First-principles data

CdGa4O8Zn [F-43m]; DFT-PBEsol; modulus of rigidity (Hill average): 64.48 GPa; E_VRH: 172.6 GPa; highest phonon frequency at q = 0 for the cell used in the calculation: 737.3 cm^-1; ΔE_mix vs. Fd-3m ZnGa2O4 and Fd-3m CdGa2O4: 14.21 meV per atom; Poisson's ratio νH in the Hill approximation: 0.339; longitudinal sound velocity vl (polycrystalline): 6.466 km/s
AsCaGaO [P63mc], fixed CaAlAsO cell; DFT-PBEsol (remark: without LO-TO splitting); ω_max(Γ): 627 cm^-1
delafossite CoO2Pd [R-3m], +1% uniaxial strain parallel to [0001]; DFT-r2SCAN; average strain perpendicular to the loading direction: -0.279 %
AuCsTe3 [C2/c]; DFT-HSE06; theoretical band-gap energy: 1.35 eV
TaCr2Mn [F-43m], +2.4% biaxial strain in the (111) plane; DFT (LDA); electronic DOS in a window of about ±0.2 eV centered on the Fermi energy: 0.724 states/eV per atom; mean Fermi velocity ⟨vF⟩: 2.267 10⁵ m/s
AsGa2InSb2 [Imm2], +4.5% uniaxial strain parallel to [001]; DFT-PBEsol; strain energy Es: 10.07 meV per atom; σ_uniaxial (tensile > 0): 2.607 GPa
MgZnO2 [R-3m], -0.8% uniaxial strain along [0001]; DFT-r2SCAN; strain energy Es: 0.586 meV per atom; σ_uniaxial (tensile > 0): -2.380 GPa
MgCdO2 [Pmmn]; DFT (LDA) (remark: doubtful: it includes the strain energy of another functional's geometry); formation energy: -2.09 eV per atom
Ca2SrTe3 [P-3m1]; DFT (LDA); softest optical mode frequency at q = 0 (negative if unstable): 72.51 cm^-1
CrNi5 [P-62m]; MEAM (force field) (remark: without LO-TO splitting); ω_max(Γ): 285 cm^-1
PtRuSc2 [P4/mmm], (100) biaxial strain, ε = +3%; DFT-r2SCAN (remark: doubtful); electronic DOS in a window of about ±0.2 eV centered on the Fermi energy: 0.225 states/eV per atom; mean Fermi velocity ⟨vF⟩: 5.425 10⁵ m/s
NiO2Sb [C2221], +1% uniaxial strain parallel to [100]; DFT-PBEsol; softest optical mode frequency at q = 0 (negative if unstable): 70.94 cm^-1
La3FeBi [R3m], +2% biaxial strain in the (0001) plane; DFT-r2SCAN; theoretical band-gap energy: 0.00 eV
Al2MnPb [I4/mmm], fixed MnGaAl2 cell; DFT (LDA); total magnetic moment per atom: 0.50 Bohr magnetons per atom
Ag4PdY [R3m]; r2SCAN+SOC; theoretical band-gap energy: 0.00 eV
As3B3GaSb [P3m1]; DFT-PBEsol; formation energy: 0.16 eV per atom